DFT results

Formula  Symmetry  Functional  Remark  Result
sodium tantalum sulfide (Na3TaS4)  P-43m, cubic  SOGGA  doubtful  mh* (harmonic average over directions) 4.321 m_e
Tl3In5S4  P3m1  HSE  -  frequency of the highest optical mode at Γ in the computed cell 210.9 cm-1; excess enthalpy over a mechanical mixture of P-3m1 In2S and P-3m1 Tl2S -10.39 meV atom⁻¹
Ga7N3Sb2As2  P1, triclinic  HSE  -  calculated bandgap energy 0.73 eV
Ni2BaSi2N  I4/mmm, tetragonal  r²SCAN  -  mean atomic volume 15.5 Å³ per atom
Ni2AuCu  Cmmm  LAK  doubtful  mean Fermi speed 4.201 10⁵ m/s
strontium ruthenium thallium oxide (Sr2RuTlO6)  Fm-3m, cubic  SCAN+rVV10  not the ground state  effective mass of electrons 0.25 m_e
indium aluminum antimonide (InAl2Sb3)  I-4m2, tetragonal  HSE  -  mean atomic volume 31.1 Å³ per atom
intermetallic NiCuSn4  P4/mmm, tetragonal  HSE12s  without LO-TO splitting  highest phonon wavenumber at q = 0 (without LO–TO splitting) 168 cm-1